Computed values

At the r2SCAN meta-GGA level, Cd5 Hg1 S3 Te3 [No. 156] (+2% biaxial strain in the (11-20) plane, other dimensions held) shows an elastic strain energy of 6.789 meV atom⁻¹ and a mean in-plane stress σ$_∥$ (positive = tensile) of 1.941 GPa.
At the GGA-PBEsol level, Bi1 K1 Nb1 O6 Sr1 [No. 216] shows a mean atomic volume of 14.4 Å3/atom.